First-principles data

SevenNet-l3i5 (machine-learned potential) run on InTaF6 [R-3m] finished: elastic stiffness constant C11 = 17.79 GPa, elastic stiffness constant C12 = 17.30 GPa, elastic stiffness constant C13 = 7.83 GPa, elastic stiffness constant C33 = 17.25 GPa, elastic stiffness constant C44 = 4.35 GPa